With PET-MAD-S 1.6 (machine-learned potential), we obtain for the (0001) surface of β-Ge3N4 in P63/m (7.7 Å film) a surface energy per unit area of 2.27 J/m2.
With SevenNet-0 (machine-learned potential), we obtain for trigonal Nb2Mn (0001) in P-3m1, no. 164 (film thickness 14.2 Å) a surface energy per unit area of 2.21 J/m2.
With PBEsol, we obtain for monoclinic ordered Ga0.75Al0.25P0.25As0.75 (010) in Cm, no. 8 (film thickness 7.9 Å) a surface energy per unit area of 0.74 J/m2.
With LDA, we obtain for the (110) surface of Li in Fm-3m (7.6 Å film) a surface energy per unit area of 0.58 J/m2.
Calculations on the (11-20) surface of Ga2TeSe in R-3m (4.0 Å film) with PBEsol yield a surface energy per unit area of 0.32 J/m2.
Calculations on orthorhombic ordered Zr0.5Ti0.5Si (100) in Pmn21, no. 31 (film thickness 7.5 Å) with AM05 (remark: doubtful: it includes the strain energy of another functional's geometry) yield a surface energy per unit area of 2.12 J/m2.
With PET-OMat-S (machine-learned potential), we obtain for trigonal TiV3Al2C2 (11-20) in P3m1, no. 156 (film thickness 7.3 Å) a surface energy per unit area of 2.67 J/m2.
Calculations on rutile germania (100) (film thickness 11.1 Å) with SevenNet-l3i5 (machine-learned potential) yield a surface energy per unit area of 0.79 J/m2.
With PW91, we obtain for the (101) surface of CuO in P42/mmc (10.2 Å film) (remark: doubtful: it includes the strain energy of another functional's geometry) a surface energy per unit area of 0.62 J/m2.
With r2SCAN+rVV10, we obtain for orthorhombic ordered W0.5Mo0.5Si2 (010) in Cmmm, no. 65 (film thickness 11.7 Å) (remark: doubtful: it includes the strain energy of another functional's geometry) a surface energy per unit area of 2.87 J/m2.
Calculations on rhombohedral CaGeSi (11-20) in R3m, no. 160 (film thickness 5.9 Å) with PBE yield a surface energy per unit area of 0.83 J/m2.
With PBE, we obtain for monoclinic In5GaAs6 (010) in Cm, no. 8 (film thickness 13.0 Å) a surface energy per unit area of 0.46 J/m2.